{"compound": "Mg3V5O8", "space_group": "P42/mmc", "method": "r2SCAN+U", "magnetization M [μ_B/atom]": 0.00}
{"compound": "Na10Ni7Al12O36", "space_group": "C2/m, monoclinic", "method": "DFT-r2SCAN", "shear modulus [GPa]": 76, "E [GPa]": 190}
{"compound": "FeSi3", "space_group": "Cmmm", "method": "DFT-r2SCAN", "remark": "the magnetic order is undecided", "maximum local magnetic moment [μB]": 0.16, "saturation magnetization [T]": 0.00, "abs(P(E_F)) [%]": 0.00, "energy change from FM to the most stable non-FM ordering [meV per magnetic atom]": -1}
{"compound": "GeSb2Se7", "space_group": "R-3m, rhombohedral", "method": "r2SCAN+rVV10", "D_calc [g/cm³]": 6.02, "energy relative to competing phases [meV per atom]": 207, "atomisation energy per atom [eV per atom]": 2.89, "D(E_F) [per eV per atom]": 0.61}
{"compound": "MnNb3Se8", "space_group": "R3m, rhombohedral", "method": "r2SCAN+rVV10", "mean atomic volume [Å³/atom]": 21.8}
{"compound": "Y2RuO7", "space_group": "Cmcm", "method": "r2SCAN+rVV10", "ΔE_f [eV per atom]": -2.23}
{"compound": "Mn2MoTc2F15", "space_group": "Cc", "method": "r2SCAN+U", "magnetization M [μ_B/atom]": 0.00}
{"compound": "CuGa3P2S2", "space_group": "P-4m2, tetragonal", "method": "DFT-HSE06", "calculated E_gap [eV]": 1.92}
{"compound": "MnAl3Ge", "space_group": "Pmm2, orthorhombic", "method": "DFT-r2SCAN", "maximum local magnetic moment [μB]": 3.42, "saturation magnetization [T]": 0.00, "abs(P(E_F)) [%]": 0.00, "energy change from FM to the most stable non-FM ordering [meV per magnetic atom]": -108}
{"compound": "TlFeTe2", "space_group": "I-42d, tetragonal", "method": "r2SCAN+rVV10", "mean atomic volume [Å³/atom]": 32.2}
{"compound": "SrGaSn5", "space_group": "P1, triclinic", "method": "DFT-r2SCAN", "magnetization M [μ_B/atom]": 0.00}
{"compound": "Zn2Sc2O5", "space_group": "C2/c, monoclinic", "method": "DFT-r2SCAN", "mean atomic volume [Å³/atom]": 12.2}
{"compound": "BaMgSn2Se6", "space_group": "P-31m, trigonal", "method": "DFT-r2SCAN", "magnetization M [μ_B/atom]": 0.00}
{"compound": "Bi2GeSe5", "space_group": "Pnma, orthorhombic", "method": "r2SCAN+rVV10", "D_calc [g/cm³]": 6.84, "energy relative to competing phases [meV per atom]": 19, "atomisation energy per atom [eV per atom]": 3.20}
{"compound": "La2CuSiN4", "space_group": "I-4, tetragonal", "method": "DFT-r2SCAN", "D_calc [g/cm³]": 6.55, "energy relative to competing phases [meV per atom]": 318, "atomisation energy per atom [eV per atom]": 5.38}
{"compound": "HfRu5Cu2", "space_group": "Pma2", "method": "DFT-r2SCAN", "remark": "the magnetic order is undecided", "magnetization M [μ_B/atom]": 0.07}